{"compound": "amorphous SiO2 (densified) containing one interstitial Mo atom", "system": "q = +2 e, Fermi level in mid-gap, arithmetic mean over the global-minimum sites of the cells", "method": "HSE06 on r2SCAN geometries", "remark": "not checked against measurements; the glass is a bond-switching model", "solution energy referenced to the isolated Mo atom [eV]": -1.26}
{"compound": "V2N", "space_group": "P-31m", "system": "C at a vacancy trap on the V sublattice, C with 6 V neighbours, host N displaced off lattice sites, vacancy formation included, C from diamond, removed V referenced to the pure element", "method": "r2SCAN+rVV10 on rescaled r2SCAN geometries", "remark": "not checked against measurements; a site further from the vacancy may bind it more", "solution energy E_sol excluding zero-point energy [eV]": 2.77}
{"compound": "Re", "space_group": "P63/mmc", "system": "substitutional vanadium", "method": "r²SCAN", "remark": "not checked against measurements", "heat of solution of V from bulk vanadium [eV]": 0.35}
{"compound": "HfC", "space_group": "Fm-3m", "system": "Mn on C's site, rich limits set by the pure elements or spontaneous vacancies, ignoring other compounds", "method": "RPBE on r2SCAN geometries", "remark": "not checked against measurements", "defect formation energy of dissolved Mn, Hf-rich chemical potentials, bulk Mn reference [eV]": 5.11, "defect formation energy of dissolved Mn, C-rich chemical potentials, bulk Mn reference [eV]": 6.23}
{"compound": "V2AlC", "space_group": "P63/mmc", "system": "interstitial B, most stable site, B next to 3 Al and 3 V, B taken from α-rhombohedral B", "method": "r2SCAN+rVV10 on rescaled r2SCAN geometries", "remark": "not checked against measurements", "solution energy E_sol excluding zero-point energy [eV]": 1.80}
{"compound": "Rh interstitial in a-Zn2SiO4", "system": "q = +3 e, Fermi level in mid-gap, arithmetic mean over the global-minimum sites of the cells", "method": "DD-PBE0 on r2SCAN geometries", "remark": "not checked against measurements; a learned potential made the glass", "solution energy referenced to the isolated Rh atom [eV]": -3.42}
{"compound": "NbN", "space_group": "P-6m2", "system": "F trapped at a vacancy of Nb, F next to 2 Nb and 4 N, including the vacancy's formation, F taken from F2 gas, removed Nb referred to the pure element", "method": "RPBE on rescaled r2SCAN geometries", "remark": "not checked against measurements", "solution energy E_sol excluding zero-point energy [eV]": 1.44, "solution energy with zero-point vibrational energy (ZPVE) evaluated at the r2SCAN level [eV]": 1.50}
{"compound": "NbSi2", "space_group": "P6222", "system": "Ti incorporated on the Si sublattice (TiSi)", "method": "RPBE on r2SCAN geometries", "remark": "not checked against measurements", "dissolution energy of Ti with elemental bulk Ti and Si as reference states [eV]": 0.98}
{"compound": "WN", "space_group": "Pm-3m", "system": "one Cl atom captured by the N monovacancy, Cl with 4 W and 8 N neighbors, including N vacancy formation, chemical potentials from gaseous Cl2 for Cl and the pure element for N", "method": "r²SCAN", "remark": "not checked against measurements", "solution energy E_sol excluding zero-point energy [eV]": 2.96, "ZPE-corrected solution energy [eV]": 3.01}
{"compound": "TaN", "space_group": "P-6m2", "system": "Zn on N's site, rich limits set by the pure elements or spontaneous vacancies, ignoring other compounds", "method": "r²SCAN", "remark": "not checked against measurements; may not be converged with the cell's size", "defect formation energy of dissolved Zn, Ta-rich chemical potentials, bulk Zn reference [eV]": 6.93, "defect formation energy of dissolved Zn, N-rich chemical potentials, bulk Zn reference [eV]": 9.58}
{"compound": "OsAl", "space_group": "Pm-3m", "system": "Ag incorporated on the Al sublattice (AgAl)", "method": "r²SCAN", "remark": "not checked against measurements", "dissolution energy of Ag with elemental bulk Ag and Al as reference states [eV]": 3.74}
{"compound": "Ti3SiC2", "space_group": "P63/mmc", "system": "Sn on C's site", "method": "r²SCAN", "remark": "not checked against measurements", "solution energy of Sn relative to bulk Sn and diamond [eV]": 7.40}
{"compound": "NbC", "space_group": "Fm-3m", "system": "Ag incorporated on the Nb sublattice (AgNb)", "method": "RPBE on r2SCAN geometries", "remark": "not checked against measurements; the ideal crystal is unstable in this method", "dissolution energy of Ag with elemental bulk Ag and Nb as reference states [eV]": 5.81}
{"compound": "Ti interstitial in a-Ni60Nb40", "system": "initial guess: largest voids, structure relaxed, mean across sites", "method": "RPBE on r2SCAN geometries", "remark": "not checked against measurements; a learned potential made the glass", "incorporation energy with respect to bulk Ti [eV]": 0.10, "solution energy at the easiest hop's saddle against bulk Ti [eV]": 1.29}
{"compound": "TaC", "space_group": "Fm-3m", "system": "one Ar atom captured by the C monovacancy, Ar adjacent to 6 Ta and 12 C, E_f(vacancy) included, reference states: Ar gas for the solute, pure C for the removed atom", "method": "PBEsol on rescaled r2SCAN geometries", "remark": "not checked against measurements", "solution energy E_sol excluding zero-point energy [eV]": 9.47, "solution energy with zero-point vibrational energy (ZPVE) evaluated at the r2SCAN level [eV]": 9.51}
{"compound": "Ti2CN", "space_group": "I41/amd", "system": "one F atom captured by the C monovacancy, F coordinated by 6 Ti, one N_C antisite, vacancy formation included, F from HF releasing H2, removed C referenced to elemental C", "method": "RPBE on rescaled r2SCAN geometries", "remark": "not checked against measurements", "solution energy E_sol excluding zero-point energy [eV]": 0.25, "solution energy with zero-point vibrational energy (ZPVE) evaluated at the r2SCAN level [eV]": 0.19}